Computed values

| formula | space group | system | functional | (0001) out-of-plane strain [%] |
|---|---|---|---|---|
| Ta4AuC2As | P-6m2 | +1.6% biaxial strain in the (0001) plane | r²SCAN | -1.284 |
| wurtzite InN | #186 | +2.25% biaxial strain parallel to (0001) | r²SCAN | -1.827 |
| ThCu₂Sb₂ | #164 | +1.5% biaxial strain parallel to (0001) | r²SCAN | -1.011 |
| PbTaNbV₂O₁₁ | #160 | -1% biaxial strain parallel to (0001) | r²SCAN | 0.935 |
| Cr₂MoVN₄ | #187 | -1.5% biaxial strain parallel to (0001) | r²SCAN | 0.724 |
| Pd₈Ga₆SnGe | #146 | +0.5% biaxial strain parallel to (0001) | r²SCAN | -0.460 |
| CoAgCu₃ | #160 | -2% biaxial strain parallel to (0001) | r²SCAN | 1.393 |
| Mg2CoSn | P63/mmc | +1% biaxial strain in the (0001) plane | r²SCAN | -0.658 |
| SrMgZnF6 | P312 | +0.5% biaxial strain in the (0001) plane | HSE | -0.621 |
| Sn₂Ta₂SSe₇ | #156 | +0.8% biaxial strain parallel to (0001) | r2SCAN+D3(BJ) | -0.507 |
| Ti2PtAl3 | P63/mmc | +1% biaxial strain in the (0001) plane | GGA-PBEsol | -0.636 |
| CaCd₂P₂ | #164 | +1% biaxial strain parallel to (0001) | GGA-PBEsol | -0.689 |
| Ni7Sn | P-6m2 | -3.6% biaxial strain in the (0001) plane | r²SCAN | 2.673 |
| Fe₃CoSi₄ | #146 | +3.6% biaxial strain parallel to (0001) | GGA-PBEsol | -2.019 |
| Ba₂PtCu | #160 | -2.25% biaxial strain parallel to (0001) | r²SCAN | 1.068 |
| Hg₃S₂Se | #186 | +2% biaxial strain parallel to (0001) | r²SCAN | -1.776 |